Simulation summary

Compound & Symmetry & System & Functional & Remark & Result \\
\hline
boron carbide (B$_{4}$C) & Cm & $\mathrm{N_{i}}$ & DD-RSH-CAM & a lower state may be missing; this method missed its lab check & q$_{max}$ (stable charge states) 0.00 e; lowest thermodynamically stable charge state -1 e \\
GaAl$_{7}$N$_{8}$ & Cm & $\mathrm{Fe_{i}}$, alloy with an ordered atomic arrangement & r2SCAN with HSE06 band edges & a lower state may be missing & q$_{max}$ (stable charge states) 3 e; lowest thermodynamically stable charge state -1 e \\
zinc-blende GeSi & F-43m & Gd on Ge's site & DD-RSH-CAM & this method missed its lab check & q$_{max}$ (stable charge states) 1 e; lowest thermodynamically stable charge state -1 e \\
Al on Se's site in free-standing monolayer 2H-MoSe2 & - & - & HSE06 & - & upper end of the range of stable charges 1 e; minimum stable charge state -1 e \\
2H-WS2 & P63/mmc & interstitial Zn & r2SCAN+rVV10 with HSE06 band edges & a further charge may be stable; a lower state may be missing & q$_{max}$ (stable charge states) 2 e; lowest thermodynamically stable charge state 0.00 e \\
cassiterite (stannic oxide) & - & $\mathrm{La_{Sn}}$ & DD-RSH-CAM & a lower state may be missing; the carriers may be the host's own; a charge may not be stable; a further charge may be stable; this method missed its lab check & q$_{max}$ (stable charge states) 1 e \\
zinc-blende InSb & F-43m & Mg on In's site & HSE06 & this method missed its lab check & q$_{max}$ (stable charge states) 0.00 e; lowest thermodynamically stable charge state -1 e \\
InAl$_{7}$N$_{8}$ & Cm & $\mathrm{Ti_{i}}$, alloy with an ordered atomic arrangement & r2SCAN with HSE06 band edges & a lower state may be missing; a further charge may be stable & q$_{max}$ (stable charge states) 4 e; lowest thermodynamically stable charge state 0.00 e \\
alpha-Si3N4 & P31c & P on Si's site, on the 6c site with 4 N neighbours at a mean 1.73 Å & r2SCAN with HSE06 band edges & a further charge may be stable; this method missed its lab check & q$_{max}$ (stable charge states) 1 e; lowest thermodynamically stable charge state -1 e \\
CuAu-ordered GaAlAs2 & P-4m2 & Cd on Ga's site, an ordered alloy & DD-RSH-CAM & this method missed its lab check & q$_{max}$ (stable charge states) 0.00 e; lowest thermodynamically stable charge state -1 e \\
tetragonal barium titanium oxide & - & $\mathrm{Sb_{Ti}}$ & r2SCAN with HSE06 band edges & the perfect host is probably unstable at 0 K; this method missed its lab check & q$_{max}$ (stable charge states) 1 e; lowest thermodynamically stable charge state 0.00 e \\
aluminum arsenide (AlAs) & - & $\mathrm{B_{i}}$ & r2SCAN with HSE06 band edges & a lower state may be missing; the guest may have taken a host atom's site & q$_{max}$ (stable charge states) 3 e \\
ferroelectric lithium tantalate & - & $\mathrm{Mo_{Li}}$ & r2SCAN with HSE06 band edges & a further charge may be stable & q$_{max}$ (stable charge states) 5 e; lowest thermodynamically stable charge state -1 e \\
boron nitride (BN) & F$\bar{4}$3m & $\mathrm{Si_{i}}$ & DD-RSH-CAM & a lower state may be missing; this method missed its lab check & q$_{max}$ (stable charge states) 4 e \\
monoclinic As2Se3 & P21/c & Na on As's site, on the 4e site with 3 Se neighbours at a mean 2.42 Å & r2SCAN+rVV10 with HSE06 band edges & - & q$_{max}$ (stable charge states) 2 e; lowest thermodynamically stable charge state -2 e \\
1T-hafnium disulphide & - & $\mathrm{Mg_{i}}$ & r2SCAN+rVV10 with HSE06 band edges & a further charge may be stable; a lower state may be missing & q$_{max}$ (stable charge states) 2 e; lowest thermodynamically stable charge state 0.00 e \\
hafnon (hafnium orthosilicate) & - & $\mathrm{Mg_{i}}$ & HSE06 & a lower state may be missing; the carriers may be the host's own; a further charge may be stable; this method missed its lab check & q$_{max}$ (stable charge states) 2 e; lowest thermodynamically stable charge state 0.00 e \\
ferroelectric LN & - & $\mathrm{Ru_{Nb}}$ & r2SCAN with HSE06 band edges & a further charge may be stable & q$_{max}$ (stable charge states) 3 e; lowest thermodynamically stable charge state -3 e \\
anatase titania & I4$_{1}$/amd & $\mathrm{Ni_{i}}$ & HSE06 & a further charge may be stable; a lower state may be missing; this method missed its lab check & q$_{max}$ (stable charge states) 4 e; lowest thermodynamically stable charge state 0.00 e \\
t-zirconium oxide & - & $\mathrm{K_{i}}$ & DD-RSH-CAM & a lower state may be missing; the carriers may be the host's own; a further charge may be stable; this method missed its lab check & q$_{max}$ (stable charge states) 1 e; lowest thermodynamically stable charge state 0.00 e \\
germanium (Ge) & - & $\mathrm{Mo_{i}}$ & DD-RSH-CAM & a lower state may be missing; this method missed its lab check & q$_{max}$ (stable charge states) 1 e; lowest thermodynamically stable charge state 0.00 e \\
PZT 50/50 (Pb$_{2}$ZrTiO$_{6}$) & R3m & $\mathrm{Si_{O}}$, Wyckoff 9b, coordination shell 1 × Ti and 1 × Zr, mean distance 2.05 Å & HSE06 & a further charge may be stable & q$_{max}$ (stable charge states) 4 e; lowest thermodynamically stable charge state -2 e \\
alpha-molybdenum ditelluride & - & $\mathrm{Ru_{Mo}}$ & DD-RSH-CAM & - & q$_{max}$ (stable charge states) 1 e \\
dicopper oxide (Cu$_{2}$O) & Pn$\bar{3}$m & $\mathrm{Ni_{Cu}}$ & r2SCAN with HSE06 band edges & a further charge may be stable; this method missed its lab check & q$_{max}$ (stable charge states) 0.00 e; lowest thermodynamically stable charge state -1 e \\